LDA (VWN) gives cubic CsPbCl3 in Pm-3m a direction-averaged hole mass mh (harmonic mean) of 0.175 m_e.
HSE06@PBE gives a sheet of tungsten ditelluride (remark: doubtful: the step to a band edge, which was taken from another method's bands, may not hold here) a calculated energy gap of 1.7 eV.
GGA-PBE gives ordered Hf0.5Ti0.5N in No. 123 (shear strain of +3% between the [110] and [001] directions) a near-Fermi-level density of states (DOS, window half-width ≈ 0.4 eV) of 0.384 states/eV per atom, an elastic strain energy of 4.335 meV atom⁻¹ and a shear component of the stress tensor of 4.222 GPa.
MACE-MPA-0 (machine-learned potential) gives CoNi3 in No. 65 (+1% (001) biaxial strain) an elastic strain energy of 2.844 meV atom⁻¹ and an average in-plane stress (σxx + σyy)/2 (tensile > 0) of 4.099 GPa.